Simulation summary

1. α-cristobalite SiO2(101) surface with 4.9 single silanol groups/nm², reaction In-O-H* + Zr(NMe2)4 → In-O-Zr(NMe2)3* + HNMe2 (next cycle's ligand exchange; following O-H* + InMe3 → O-InMe2* + CH4 and then O-InMe2* + H2O → O-InMe(OH)* + CH4 and then O-InMe(OH)* + H2O → O-In(OH)2* + CH4; the grafted In is bonded to one O and one OH of the surface), simulation cell of area 1.63 nm²: r²SCAN+rVV10 (remark: the starting surface has a lower form) calculated initial band gap Eg of the thin slab with its surface states 5.02 eV, calculated E_gap (thin slab, incl. surface states, TS) 3.25 eV, calculated E_LUMO − E_HOMO of the thin slab after the step (surface states counted, any volatile product removed) 3.67 eV
2. hydrogen interstitial (H_i) in amorphous Sn-Zn oxide with Sn:Zn = 1:1, sample #4, 155 atoms: hybrid DFT (HSE06) (remark: a learned potential made the glass; the activation energy is too high, to judge by measurements on In-Ga-Zn oxides) long-range diffusion barrier relative to the most stable site, q = +1 1.31 eV
3. amorphous mixed oxide of indium, gallium and zinc in the atomic proportions 10:1:1, O atom (of a hydroxyl; neighbours In at 2.08 Å (which has 3 O), In at 2.21 Å (6 O), In at 2.43 Å (5 O); H at 1.017 Å; 1.02 Å from the defect) at interstitial H (charge -1; as a hydroxyl; nearest metals In at 2.6 Å, In at 2.6 Å, In at 2.7 Å, In at 2.8 Å and In at 3.1 Å): HSE06 ΔSCF on r²SCAN geometries (remark: a learned potential made the glass; it may ionize in a larger cell; metals trap two of the electrons, and in HSE06 such forms are almost never as stable as charge +1; without the cell's charged background, about 0.2 eV higher per unit of positive charge) XPS chemical shift ΔEb of the O 1s level relative to its mean in the defect-free film 1.17 eV
4. CaF2 (Fm-3m), interstitial F next to interstitial F, in its lowest form at each charge: HSEsol (remark: the spin is unsure; the supercell may bias an open shell's anisotropy; not checked against measurements) min. slope of formation energy vs. (001) biaxial tensile strain across orientational variants of the defect, q = +1, EF = VBM -163 meV/%, (dE_f/dε_∥)_max over orientations, (001) biaxial strain, tension positive, q = +1, EF = E_VBM -149 meV/%, dE_f/dε for uniaxial stress ∥ [110] (ε > 0 in tension, q = +1, EF = E_VBM, min. over orientations) -53 meV/%, strain coefficient of the formation energy (tension positive) for uniaxial loading along [110] with free lateral relaxation, most positive over orientations, charge +1, Fermi level at EV -28 meV/%
5. bixbyite In2O3(111) hydroxylated with 3.4 bridging OH nm⁻², etch step *In + *OH + HF(g) + HF(g) → *In-F + HF(g) + H2O(g) (HF turning OH into H2O, with a second HF as the proton's relay), in-plane cell area of 1.78 nm²: r²SCAN+rVV10 (remark: the saddle covers only a later part of the step; the saddle may be that of another motion; charges from the smooth valence density) Bader effective charge of the reacting O atom at the reaction's saddle point -1.29 e
6. zinc-blende indium monophosphide, vacancy-P pair (Va_In–P_In), charge -1, Cs symmetry, local vibrational mode: the 3rd highest of 10 found about its light atoms: RPBE at r²SCAN's lattice (remark: further local modes may be missing) harmonic mode frequency ω (64-site supercell, Brillouin zone sampled at one point) 370 cm⁻¹
7. a 5-layer stack of InSe in AbbA CaaC AbbA BccB CaaC stacking, sites lettered from the bottom, anions in capitals: rev-vdW-DF2 (remark: not checked against measurements) E_VBM − E_vac (top side) -5.593 eV, energy of the conduction band bottom with the top-side vacuum level set to zero -5.070 eV
8. decomposition of surface-bound SiH(CH3)3 to surface-bound Si(CH3)3 and H on Mo(110) with 10.7 coadsorbed Si atoms per nm², A = 1.12 nm²: optB88-vdW//rev-vdW-DF2 (remark: the same calculation in rev-vdW-DF2 missed its lab check on clean surfaces' barriers; the clean surface's value is doubtful) difference in gas-referenced transition-state energy between the covered and clean surfaces (covered − clean) -0.04 eV
9. ligand redistribution GeH2Cl2(g) + SiH4(g) → GeH3Cl(g) + SiH3Cl(g): PBE0-D3(BJ)//ωB97X-D3(BJ) (remark: not checked against measurements) H(products) − H(reactants) at 298 K -16.2 kJ mol⁻¹
10. pristine bixbyite-type Y2O3(111), surface Y atom (bonded to 5 O, and to Br of the adsorbate; 0.9 Å below the adsorbate-free surface's top heavy atom; one of 3 alike) beside reacted HBr (split into Br (on Y) and H (on O)), θ = 0.52 nm⁻²: r²SCAN ΔSCF on r²SCAN+rVV10 geometries (remark: its lab check passed, but had no case like this; other products may be lower; less sure for a transition metal in a compound) Y 3d5/2 core-level shift with respect to the substrate line 0.29 eV, Y 3d5/2 core-level shift excluding final-state screening, relative to the same line of the substrate 0.22 eV, core-hole screening contribution to the Y 3d5/2 BE shift relative to the substrate signal 0.07 eV
11. reaction Cu(P(CH3)3)(acac)* → Cu(P(CH3)3)* + acac* on Al-terminated θ-CuAl2(001) precovered with 21.9 Cu per nm², 1.83 nm² cell, acac: acetylacetonate: RPBE//rev-vdW-DF2 (remark: the saddle has no imaginary mode on a rigid slab; the surface itself rearranges; counts from the reactant's rearranged layer; the layer is metastable) energy of the activated complex relative to the reactant in the gas phase -0.10 eV
12. reaction NiCp(NO)* + H* → Ni(NO)* + CpH* on Ni/Si-terminated NiSi(010) (axes b < a < c): optB88-vdW//rev-vdW-DF2 (remark: the same calculation in rev-vdW-DF2 missed its lab check; the path may rise further; only an estimate, as no saddle converged) ΔE‡ from the separately adsorbed reactants 1.41 eV
13. δ-Ni2Si(100) slab in which one Si atom 0.6 Å below the Ni-terminated surface is replaced by Rh, lattice parameters b < a < c: RPBE on rescaled rev-vdW-DF2 geometries (remark: the same calculation in rev-vdW-DF2 missed its lab check on pure metals) ΔE_seg (this site minus the equivalent site at 3.5 Å depth) -0.18 eV
14. Si–N bond cleavage in SiF3-NHSi(CH3)3 (a cluster model of SiCN) by OH⁻ in aqueous solution, explicit solvation by 3 further H2O, 1 mol dm⁻³ etchant, associative mechanism as an alternative to the lowest route found: ωB97M-V/C-PCM//B3LYP-D4 (remark: this method missed its lab check; ωB97M-V's Si-N barriers are far below those from measured etch rates) free energy of activation ΔG_act (25 °C, max. rise from reactants or any prior minimum) 66.1 kJ mol⁻¹
15. alpha-aluminum(III) oxide, vacancy-La pair (Va_O–La_Al), lowest-energy structure taken separately for each charge: DD-r²SCAN (remark: not checked against measurements) algebraically smallest eigenvalue of Pij, the elastic dipole tensor, in the 0 charge state (positive if the crystal expands) 15.3 eV, second-largest principal component of the elastic dipole tensor for charge state 0 (positive if the defect expands the lattice) 29.6 eV, largest eigenvalue of the defect force-dipole tensor at charge 0 (positive when the defect expands the lattice) 30.1 eV
16. homogeneous gas-phase protolytic reaction between AlH(CH3)Cl and HCl producing AlHCl2 and CH4: ωB97M-V//ωB97X-D3(BJ) Eckart tunnelling factor κ at 100 °C for the highest TS 1.4, Eckart tunnelling factor κ at 200 °C for the highest TS 1.3, Eckart tunnelling factor κ at 300 °C for the highest TS 1.2, Eckart tunnelling factor κ at 400 °C for the highest TS 1.1